According to PBE0-D3(BJ), gaseous Cu(guan) (guan: N,N'-diisopropyl-2-dimethylamidoguanidinato) has a dipole moment of the molecule, μ of 0.66 D, an E_HOMO of -5.20 eV, a computed ε_LUMO − ε_HOMO of 3.71 eV, a ZPVE of 758.3 kJ mol⁻¹, a S°_298 of 540 J/(mol K) and a harmonic vibrational frequency of the most intense IR band of 1508 cm-1.
According to DFT (r2SCAN), Re at the Σ5 (210)[001] symmetric tilt grain boundary in bcc Mo (most stable site, one solute atom per 0.89 nm²) has a shortest Re–Mo interatomic distance involving the solute of 2.59 Å, a Bader charge of solute Re of -0.84 e and a Voronoi volume of the Re solute of 15.5 Å3.